Simulation summary

[PBEsol ΔSCF on r2SCAN geometries] W(001)/o-Hf0.5Zr0.5O2/W(001) capacitor with an excess of 6.0 O/nm², Zr atom (bonded to 7 O at 2.06 to 2.28 Å; bonded to the added O; 2.7 Å into the orthorhombic Hf0.5Zr0.5O2 from the electrode's outer plane that the polarization points towards) at interstitial O (1.9 Å into the orthorhombic Hf0.5Zr0.5O2 from the electrode's outer plane that the polarization points towards) in a stack (remark: atoms' shifts narrowly missed their lab check; one small model of the interface; the stack has a lower, rebuilt form; includes a wider rearrangement of the stack; a final state screened by an electron from the metal, up to 1 eV under the poorly screened one; the oxide's binding energies are probably too high): ΔEB(Zr 3d) relative to ZrF4 vapor (solid referred to the Fermi level, vapor to the vacuum level) = -9.33 eV
[harmonic transition-state theory on RPBE//rev-vdW-DF2] *(CH3)3CNH2 → *CH3C(CH2)(CH3)NH2 + *H on Mo(110) predosed with bromine to 5.3 atoms nm⁻², 1.12 nm² cell (remark: the layer rearranges into a higher form than its reference, and a lower one may exist; any barrier to entering the layer is left out; may be too fast, as any rise to the separated fragments isn't counted): log10 of the reactive sticking probability at 300 °C, assuming no blocking by the layer = -18.2
[RPBE on rescaled rev-vdW-DF2 geometries] near-surface outward diffusion of atomic O in the Al-terminated Al3Ta(110) slab, 1.4 O atoms/nm², from its most stable site 2.15 to 5 Å deep to that up to 2.15 Å deep (remark: not checked against measurements; not the effective barrier, as the route passes a lower minimum that would trap the atom): energy of the saddle point relative to the starting site, without zero-point energy = 0.42 eV
[G0W0@ωB97X-D3(BJ)//ωB97X-D3(BJ)] gaseous As(NEt2)2(OH), name: bis(diethylamino)(hydroxy)arsine: ionization energy of occupied level 7, counted from the highest, degenerate levels grouped = 12.3 eV, ionization energy of occupied level 8, counted from the highest, degenerate levels grouped = 12.7 eV, ionization energy of occupied level 9, counted from the highest, degenerate levels grouped = 12.9 eV, ionization energy of occupied level 10, counted from the highest, degenerate levels grouped = 13.1 eV, ionization energy of occupied level 11, counted from the highest, degenerate levels grouped = 13.4 eV, ionization energy of occupied level 12, counted from the highest, degenerate levels grouped = 14.0 eV
[harmonic transition-state theory on RPBE//rev-vdW-DF2] surface reaction OC(O)CHC(O)O(ads) + O(ads) → OC(O)CC(O)O(ads) + OH(ads) on Pt(111): log10 of the forward reaction rate per site in s⁻¹ at unit coverages and 200 °C = -1.9, log10 of the forward reaction rate per site in s⁻¹ at unit coverages and 300 °C = 0.8, log10 of the forward reaction rate per site in s⁻¹ at unit coverages and 400 °C = 2.7, common logarithm of the rate constant of the back reaction in s⁻¹ per site, at 300 °C and unit coverages = -1.3
[HSE06-D3(BJ) on r2SCAN+rVV10 geometries] PtSSe (Se-Pt-S from the bottom) on PtSe2 bilayer in AbC AbC stacking, sites lettered from the bottom, anions in capitals, strained to a common lattice (remark: not checked against measurements): electrostatic potential jump from the vacuum below to the vacuum above = -746.3 mV
[r2SCAN+rVV10] Si2N2O (amorphous, surface groups per nm²: 1.7 NH2, 3.4 OH, 3.4 NH), etch step (*O)Si(OH)3 + H2O(g) → *OH + Si(OH)4(g) (H2O breaking the last Si-O back bond; once the site has reacted with 2 H2O), at the Si that starts bonded to O at 1.62, O at 1.63, O at 1.63 and O at 1.68 Å, whose 1.68 Å bond breaks, 1.18 nm² cell (remark: its edge-sharing tetrahedra may be unusually reactive; one patch of a glass that a learned potential made; one site of one small amorphous model; the product has a lower form; the surface is metastable, as it has a lower form): E_HOMO − E_vac of the slab (after the step, any gaseous product desorbed) = -5.15 eV, vacuum-aligned lowest unoccupied level of the product slab, free of gaseous products = -0.78 eV, dipole moment change Δμz per cell (z pointing out of the surface, after minus before the step, any volatile product removed) = 0.21 e Å
[hybrid DFT (HSE06)] near-interface oxygen vacancy in a-La2O3/a-SiO2, 1.5 Å into the amorphous La2O3 from interface 2, at a site bonded to 4 La (remark: one site in one model; the defect moves or rebonds away from this site; this method missed its lab check): Fermi-contact term A_iso for La-139, atom of highest spin density, q = -1 = 263.0 MHz